Simulation summary

Formula	Symmetry	System	Method	Remark	Harmonic mean of the directional hole effective masses [mₑ]
W$_3$MoS$_3$Se$_5$	P3m1	ε$_{biax}$ = -3.6% in the (0001) plane, all other strains zero	PBE+D3(BJ)	doubtful	1.675
hafnium(IV) oxide	-	2D sheet	PBE	-	1.653